Simulation summary

formula	system	functional	remark	result
the aqueous cleavage of the Si-N bond of Si(NH2)2(OH)-NHSiH3 (a cluster model of silicon nitride) by HF	4 further explicit waters, etchant at 1 mol/L, an alternative to the lowest path found, associative path	ωB97M-V/C-PCM//B3LYP-D4	this method missed its lab check; ωB97M-V's Si-N barriers are far below those from measured etch rates	largest free energy barrier at 25 °C measured from the reactants or any preceding minimum 63.4 kJ mol⁻¹
aqueous-phase oxidation of the Ge-Ge bond of GeH(OH)$_{2}$-GeH$_{3}$ (Ge cluster model) by H$_{2}$O$_{2}$ + NH$_{3}$	multi-step oxidation pathway, 3 extra explicit waters, 1 mol L⁻¹ pre-associated etchant	LC-ωPBE-D3(BJ)/SMD//B3LYP-D4	this method missed its lab check; ωB97M-V's barriers for Ge and SiGe are far above those from measured etch rates	largest free energy barrier at 25 °C measured from the reactants or any preceding minimum 136.1 kJ mol⁻¹; log10 of the reaction rate per bond in 1/s from the Eyring equation at 25 °C with the preassociated etchant complex at 1 M -11.1
F⁻-induced V–O bond scission in the V$_{2}$O$_{5}$ model cluster VO(OH)$_{2}$-OVO(OH)$_{2}$ in water	pathway with the entering group first bound to the metal, at 1 M etchant with 3 more explicit waters	ωB97M-V/SMD//B3LYP-D4	this method missed its lab check; the vibrations don't confirm a saddle; the metal has fewer neighbors than in many solids, so may react far more easily than its film; the metal may hold too few waters; ωB97M-V's barriers on metals are below measured ones; forms with a further bridge, which can be much lower, were left out	largest free energy barrier at 25 °C measured from the reactants or any preceding minimum 41.3 kJ mol⁻¹; decadic logarithm of the Eyring–Polanyi rate per bond in s⁻¹ at 25 °C with etchant at 1 mol dm⁻³ 5.6
Si-H bond cleavage in Si(CH$_{3}$)$_{3}$-H, a cluster model of H-rich SiC or SiCO, by aqueous OH⁻	3 additional explicit water molecules, 1 M etchant, associative mechanism	r2SCAN-D4/SMD//B3LYP-D4	this method missed its lab check	largest free energy barrier at 25 °C measured from the reactants or any preceding minimum 81.8 kJ mol⁻¹; decadic logarithm of the Eyring–Polanyi rate per bond in s⁻¹ at 25 °C with etchant at 1 mol dm⁻³ -1.5
HF-assisted oxidation by H$_{2}$O$_{2}$ in water of the Si-Ge bond in a SiH$_{3}$-GeH$_{3}$ cluster representing SiGe	3 further explicit H2O molecules, [etchant] 1 M, preassociated, alternative path, one-step oxidation pathway	r2SCAN-D4/SMD//B3LYP-D4	this method missed its lab check; ωB97M-V's barriers for Ge and SiGe are far above those from measured etch rates	largest free energy barrier at 25 °C measured from the reactants or any preceding minimum 87.0 kJ mol⁻¹
aqueous Si-O bond scission in Si(CH$_{3}$)$_{2}$(OH)-OSi(OH)$_{3}$ (low-k OSG cluster model) by 2 HF	associative reaction path, 1 M etchant as a preformed complex, 3 added explicit waters	ωB97M-V/C-PCM//B3LYP-D4	this method missed its lab check	largest free energy barrier at 25 °C measured from the reactants or any preceding minimum 69.7 kJ mol⁻¹; log10 of the reaction rate per bond in 1/s from the Eyring equation at 25 °C with the preassociated etchant complex at 1 M 0.6
the aqueous cleavage of the Ga-N bond of Ga(NH2)2(NH3)-NHGa(NH2)2(NH3) (a cluster model of GaN) by HF	3 further explicit waters, etchant at 1 mol/L, an alternative to the lowest path found, a path on which the metal first binds the new group	r2SCAN-D4/SMD//B3LYP-D4	this method missed its lab check; the metal has fewer neighbors than in many solids, so may react far more easily than its film; the metal may hold too few waters; ωB97M-V's barriers on metals are below measured ones; forms with a further bridge, which can be much lower, were left out	largest free energy barrier at 25 °C measured from the reactants or any preceding minimum 66.9 kJ mol⁻¹
Si–H oxidation in SiH(SiH$_{3}$)(OH)–H (Si cluster model) by H$_{2}$O$_{2}$(aq)	3 additional explicit water molecules, 1 M etchant, stepwise oxidation, alternative to the lowest pathway found	r2SCAN-D4/SMD//B3LYP-D4	this method missed its lab check	largest free energy barrier at 25 °C measured from the reactants or any preceding minimum 70.0 kJ mol⁻¹
aqueous cleavage of the Si-N bond of Si(OPO(OH)2)(OH)2-NHSiH3 (a cluster model of nitride in phosphoric acid) by HO2⁻ (keeping its O-O bond)	3 additional explicit waters, etchant concentration 1 mol/L, associative mechanism, alternative to the lowest-energy path located	PBE0-D3(BJ)/SMD//B3LYP-D4	this method missed its lab check; ωB97M-V's Si-N barriers are far below those from measured etch rates	largest free energy barrier at 25 °C measured from the reactants or any preceding minimum 70.1 kJ mol⁻¹
the aqueous cleavage of the Zr-O bond of ZrF3-OSi(OH)3 (a cluster model of a silicate of Zr) by HF with H3O⁺	3 further explicit waters, etchant at 1 mol/L, its parts already together, a path on which the metal first binds the new group	ωB97M-V/C-PCM//B3LYP-D4	this method missed its lab check; the metal has fewer neighbors than in many solids, so may react far more easily than its film; the metal may hold too few waters; ωB97M-V's barriers on metals are below measured ones; forms with a further bridge, which can be much lower, were left out	largest free energy barrier at 25 °C measured from the reactants or any preceding minimum 27.4 kJ mol⁻¹; log10 of the reaction rate per bond in 1/s from the Eyring equation at 25 °C with the preassociated etchant complex at 1 M 8.0
Si–N bond cleavage in Si(CH$_{3}$)(OH)$_{2}$-NHSiH$_{3}$ (a cluster model of SiCN) by H$_{2}$F$_{3}$⁻ in aqueous solution	3 additional explicit waters, etchant concentration 1 mol/L, associative mechanism, alternative to the lowest-energy path located	ωB97M-V/C-PCM//B3LYP-D4	this method missed its lab check; ωB97M-V's Si-N barriers are far below those from measured etch rates	largest free energy barrier at 25 °C measured from the reactants or any preceding minimum 68.4 kJ mol⁻¹
O-O-bond-conserving cleavage of the Si-N bond of Si(NH$_{2}$)(OH)$_{2}$-NH$_{2}$ by anionic HO$_{2}$⁻ in water (cluster model of silicon nitride)	1 M etchant plus 3 more explicit water molecules, associative channel, second alternative to the lowest channel identified	DLPNO-CCSD(T)/CBS//B3LYP-D4 plus ωB97M-V/SMD solvation	this method missed its lab check; ωB97M-V's Si-N barriers are far below those from measured etch rates	largest free energy barrier at 25 °C measured from the reactants or any preceding minimum 54.7 kJ mol⁻¹
aqueous-phase reaction of F⁻ with the zirconium silicate model cluster SiF$_{3}$–OZr(OH)$_{3}$ that breaks the Si–O bond	3 additional explicit waters, etchant concentration 1 mol/L, associative mechanism, alternative to the lowest-energy path located	r2SCAN-D4/SMD//B3LYP-D4	this method missed its lab check; the metal has fewer neighbors than in many solids, so may react far more easily than its film; the metal may hold too few waters; forms with a further bridge, which can be much lower, were left out	largest free energy barrier at 25 °C measured from the reactants or any preceding minimum 46.4 kJ mol⁻¹
the aqueous oxidation of the Si-Si bond of Si(SiH3)3-SiH3 (a cluster model of silicon) by H2O2 with HF	3 further explicit waters, etchant at 1 mol/L, its parts already together, multistep oxidation	ωB97M-V/C-PCM//B3LYP-D4	this method missed its lab check	largest free energy barrier at 25 °C measured from the reactants or any preceding minimum 132.8 kJ mol⁻¹; log10 of the reaction rate per bond in 1/s from the Eyring equation at 25 °C with the preassociated etchant complex at 1 M -10.5
aqueous oxidation of the Si-Si bond of Si(OH)3-SiH2BH3⁻ (a cluster model of boron-doped silicon) by HO2⁻	explicit solvation by 3 extra waters, 1 molar etchant, oxidation in more than one elementary step	ωB97M-V/C-PCM//B3LYP-D4	this method missed its lab check; continuum solvation is poor at so high a charge	largest free energy barrier at 25 °C measured from the reactants or any preceding minimum 52.2 kJ mol⁻¹; decadic logarithm of the Eyring–Polanyi rate per bond in s⁻¹ at 25 °C with etchant at 1 mol dm⁻³ 3.6
HF attack on the Si-Si bond of SiH$_{2}$(NH$_{2}$)-SiH$_{3}$ in water (cluster model of silicon-rich silicon nitride)	3 additional explicit water molecules, 1 M etchant, associative mechanism	r2SCAN-D4/SMD//B3LYP-D4	this method missed its lab check; probably overstates the barrier, as another protonated group would leave first	largest free energy barrier at 25 °C measured from the reactants or any preceding minimum 81.3 kJ mol⁻¹; decadic logarithm of the Eyring–Polanyi rate per bond in s⁻¹ at 25 °C with etchant at 1 mol dm⁻³ -1.5
wet-etch step in which liquid water breaks the Si-H bond of the silicon model cluster Si(SiH$_{3}$)$_{3}$-H	+6 explicit H2O, pure H2O, associative, not the lowest path found	r2SCAN-D4/SMD//B3LYP-D4	this method missed its lab check	largest free energy barrier at 25 °C measured from the reactants or any preceding minimum 130.8 kJ mol⁻¹
Si–H oxidation in SiH(SiH$_{3}$)$_{2}$–H (Si model cluster) by HO$_{2}$⁻(aq)	explicit solvation by 4 extra waters, 1 molar etchant, oxidation in more than one elementary step	ωB97M-V/C-PCM//B3LYP-D4	this method missed its lab check	largest free energy barrier at 25 °C measured from the reactants or any preceding minimum 76.6 kJ mol⁻¹; decadic logarithm of the Eyring–Polanyi rate per bond in s⁻¹ at 25 °C with etchant at 1 mol dm⁻³ -0.6
aqueous Hf–N bond scission via acid hydrolysis with H$_{3}$O⁺ in a HfF$_{3}$-NHHf(OH)$_{3}$ cluster representing the oxidized surface of hafnium nitride	hydrolytic pathway, 1 M etchant, 3 added explicit waters	PBE0-D3(BJ)/SMD//B3LYP-D4	this method missed its lab check; the metal has fewer neighbors than in many solids, so may react far more easily than its film; the metal may hold too few waters; ωB97M-V's barriers on metals are below measured ones; forms with a further bridge, which can be much lower, were left out	largest free energy barrier at 25 °C measured from the reactants or any preceding minimum 70.1 kJ mol⁻¹; decadic logarithm of the Eyring–Polanyi rate per bond in s⁻¹ at 25 °C with etchant at 1 mol dm⁻³ 0.5
Si-O bond cleavage in the Si(OH)$_{3}$-OC(O)CH$_{3}$ cluster model of deposited SiO$_{2}$ by H$_{3}$PO$_{4}$ in aqueous solution	3 additional explicit water molecules, 1 M etchant, associative mechanism	PBE0-D3(BJ)/SMD//B3LYP-D4	this method missed its lab check	largest free energy barrier at 25 °C measured from the reactants or any preceding minimum 33.6 kJ mol⁻¹; decadic logarithm of the Eyring–Polanyi rate per bond in s⁻¹ at 25 °C with etchant at 1 mol dm⁻³ 6.9
rupture of the Si–N bond of Si(NH$_{2}$)(OH)$_{2}$-NHSiH$_{3}$ (a molecular model of silicon nitride) by the OH⁻ anion together with the N(CH$_{3}$)$_{4}$⁺ cation in water	associative reaction path, 1 M etchant as a preformed complex, 3 added explicit waters	ωB97M-V/C-PCM//B3LYP-D4	this method missed its lab check; probably overstates the barrier, as another protonated group would leave first; ωB97M-V's Si-N barriers are far below those from measured etch rates	largest free energy barrier at 25 °C measured from the reactants or any preceding minimum 67.1 kJ mol⁻¹; log10 of the reaction rate per bond in 1/s from the Eyring equation at 25 °C with the preassociated etchant complex at 1 M 1.0
In–N bond cleavage in In(NH$_{2}$)$_{2}$(NH$_{3}$)-NHIn(NH$_{2}$)$_{2}$(NH$_{3}$) (a cluster model of InN) by HF$_{2}$⁻ in aqueous solution	pathway with the entering group first bound to the metal, at 1 M etchant with 3 more explicit waters	ωB97M-V/SMD//B3LYP-D4	this method missed its lab check; the metal has fewer neighbors than in many solids, so may react far more easily than its film; the metal may hold too few waters; ωB97M-V's barriers on metals are below measured ones; forms with a further bridge, which can be much lower, were left out	largest free energy barrier at 25 °C measured from the reactants or any preceding minimum 52.3 kJ mol⁻¹; decadic logarithm of the Eyring–Polanyi rate per bond in s⁻¹ at 25 °C with etchant at 1 mol dm⁻³ 3.6
F⁻-induced Si–N bond scission in the SiCN model cluster SiF$_{3}$-NHSi(CH$_{3}$)$_{3}$ in water	3 additional explicit waters, etchant concentration 1 mol/L, associative mechanism, alternative to the lowest-energy path located	r2SCAN-D4/SMD//B3LYP-D4	this method missed its lab check; ωB97M-V's Si-N barriers are far below those from measured etch rates	largest free energy barrier at 25 °C measured from the reactants or any preceding minimum 55.3 kJ mol⁻¹
Mo–O bond-breaking reaction with two HF in aqueous etching of MoO$_{3}$, modeled by the MoO$_{2}$(OH)-OMoO$_{2}$OH cluster	etchant conc. 1 M, its parts pre-associated, 3 added explicit waters, alternate to the lowest path located, metal takes up the entering group first	PBE0-D3(BJ)/SMD//B3LYP-D4	this method missed its lab check; the metal has fewer neighbors than in many solids, so may react far more easily than its film; the metal may hold too few waters; ωB97M-V's barriers on metals are below measured ones; forms with a further bridge, which can be much lower, were left out	largest free energy barrier at 25 °C measured from the reactants or any preceding minimum 34.3 kJ mol⁻¹